DFT results

1. aqueous-phase reaction between H2O and Zr(OH)3(OZrF3) forming ZrF3(OH) and Zr(OH)4, undissociated molecules at 1 mol/L in pure water, no explicit solvent: r2SCAN-D4/SMD//B3LYP-D4 (remark: checked against only a few measurements) G(products) − G(reactants) at 25 °C 10.7 kJ mol⁻¹
2. the gas-phase dissociation RhI4 → RhI3 + I: CCSD(T)//ωB97X-D3(BJ) (remark: not checked against measurements; a ground state's spin is unsure) bond cleavage energy at 0 K 1.33 eV
3. monoclinic ZrO2(-111) hydroxylated to 4.5 bridged OH groups/nm², N atom (in C9H24N3Zr; bonded to 2 C and Zr) of the adsorbed product of the step O-H* + Zr(NEtMe)4 → O-Zr(NEtMe)3* + HNEtMe, coverage 0.75 per nm²: HSE06 ΔSCF on r2SCAN+rVV10 geometries (remark: not checked against measurements; the product may have lower forms) N 1s binding energy shift relative to N bonded to 2 C and Zr in gas-phase TEMAZ -0.56 eV
4. wurtzite AlN [P63mc], vacancy of N, charge -2, spin 1/2, about Cs symmetry, nucleus: Al with 4 N at 1.87 to 1.91 Å, 3.35 Å from the atom with the most spin, mean of 2 alike: HSE ²⁷Al nuclear quadrupole coupling constant (NQCC) -3.54 MHz, quadrupolar asymmetry parameter η_Q 0.50, atomic spin population (Voronoi partitioning) 0.005 electrons, local s-channel spin population (PAW-sphere projection) 0.001 electrons, l = 1 component of the spin population in the atom's PAW sphere 0.002 electrons
5. TiN (100), bare, reaction TiI4 → TiI3* + I*, 1.16 nm² cell: RPBE//r2SCAN+rVV10 (remark: r2SCAN+rVV10 missed its lab check on barriers) transition-state energy relative to the adsorbed state 0.64 eV, apparent activation energy relative to the separated reactants -1.18 eV
6. β-Ga2O3 [C2/m, No. 12], Ga vacancy defect (Vac_Ga), on the Ga site with 4 O neighbours at a mean 1.84 Å, net spin 2 μB at charge +1 and 1 μB at charge 0: HSE (remark: the same atoms are lower as another defect; one charge is never the lowest (negative U)) ΔQ (+1/0) 3.17 amu^½ Å, maximum atomic displacement between charge states +1 and 0 0.29 Å
7. α-NbPt3, r2SCAN structure, axes a < c < b: r²SCAN Sharvin conductance per unit area through the (001) plane 0.321 ×10¹⁵ S/m², Sharvin conductance per unit area through the (100) plane 0.554 ×10¹⁵ S/m², Sharvin conductance per unit area through the (010) plane 0.574 ×10¹⁵ S/m², Sharvin conductance per unit area through the (110) plane 0.561 ×10¹⁵ S/m², Sharvin conductance per unit area through the (101) plane 0.479 ×10¹⁵ S/m², Sharvin conductance per unit area through the (011) plane 0.469 ×10¹⁵ S/m²
8. WBr5* + SiCl3* → WBr4* + SiBrCl3* on tetragonal WSi2(112) (Si termination): harmonic transition-state theory on optB88-vdW//rev-vdW-DF2 (remark: the same calculation in rev-vdW-DF2 missed its lab check on barriers; further bonds break past the saddle) log10 of the forward rate constant in s⁻¹ at 200 °C, per site at unit coverages -3.2, log10 of the forward rate constant in s⁻¹ at 300 °C, per site at unit coverages -0.6, log10 of the forward rate constant in s⁻¹ at 400 °C, per site at unit coverages 1.3
9. polar orthorhombic (Pca21) HfO2 with Zr on 25% of the cation sites, stress-free, one quasi-random Hf24Zr8O64 cell, uniform polarization reversal with the polar and spacer layers swapping roles: GGA-PBEsol (remark: not checked against measurements; another path to the same state is lower) ferroelectric switching barrier 93.5 meV per formula unit
10. the gas-phase dissociative electron attachment e⁻ + Ni(OMe) → Ni + OCH3⁻: r2SCAN-D4//ωB97X-D3(BJ) (remark: not checked against measurements; the double hybrid and the other functionals disagree; an electronic state is unsure) minimum energy thermochemically required for the reaction at 0 K 1.38 eV
11. (100) surface of β-ZrF4 with one ZrF4 unit added, reaction Zr* + TMEDA(g) → Zr(TMEDA)* (TMEDA = tetramethylethylenediamine) at the added Zr atom (originally bonded to 6 F), 1.54 nm² cell: RPBE//r2SCAN+rVV10 (remark: not checked against measurements) ΔE_uptake of the ligand -0.46 eV
12. gas-phase dissociative electron attachment e⁻ + ZnMe(NHtBu) → Zn(NHtBu) + CH3⁻: PBE0-D3(BJ)//ωB97X-D3(BJ) (remark: not checked against measurements) minimum energy thermochemically required for the reaction at 0 K 3.22 eV
13. the reaction CHCHCHCCH* → CHCHCCH* + CH* on Al-terminated θ-CuAl2(001): harmonic transition-state theory on r2SCAN+rVV10//rev-vdW-DF2 (remark: the same calculation in rev-vdW-DF2 missed its lab check on barriers) decadic logarithm of the forward rate coefficient in s⁻¹ at 200 °C -0.8, decadic logarithm of the forward rate coefficient in s⁻¹ at 300 °C 1.6, decadic logarithm of the forward rate coefficient in s⁻¹ at 400 °C 3.3, 300 °C reverse rate constant per site at unit coverages, log10(k/s⁻¹) 2.2
14. AuAl2 [Fm-3m, No. 225], Cl_i migration: r2SCAN+rVV10 on rescaled r2SCAN geometries (remark: not checked against measurements; the barrier differs much at the rougher settings that chose the path; reaching this path from the most stable site may cost more) classical energy barrier to three-dimensional migration (no ZPE) 0.33 eV, activation energy for three-dimensional migration including r2SCAN zero-point energy 0.34 eV
15. gas-phase dissociation BHMe2⁺ → BHMe + CH3⁺: ωB97M-V//ωB97X-D3(BJ) (remark: not checked against measurements) E_diss at 0 K 4.09 eV
16. the gas-phase dissociation IrMeCl⁻ (rearranged) → IrCl⁻ + CH3: ωB97M-V//ωB97X-D3(BJ) (remark: not checked against measurements; unsure, as CCSD(T) disagrees; includes a large, rough spin-orbit shift; a ground state's spin is unsure) E_diss at 0 K 3.08 eV